c-indium sesquioxide, germanium-magnesium pair (Ge_In–Mg_In), +1 charge state, spin-1/2, at In sites with 6 and 6 O neighbors at average distances of 2.18 and 2.19 Å respectively, near-C1 symmetry by DD-PBE0 on HSE06 geometries (remark: a lower, rearranged state exists) => total net spin on germanium atoms 0.00 electrons, total net spin on indium atoms -0.02 electrons, total net spin on magnesium atoms -0.01 electrons, total net spin on oxygen atoms 1.03 electrons
hexagonal germanium oxide, magnesium at the germanium position (Mg_Ge), net charge +2, spin quantum number 2, approx. C1 local symmetry by r²SCAN on HSE06 geometries (remark: a lower, rearranged state exists; the ground state is unsure) => total net spin on germanium atoms -0.05 electrons, total net spin on magnesium atoms -0.01 electrons, total net spin on oxygen atoms 4.06 electrons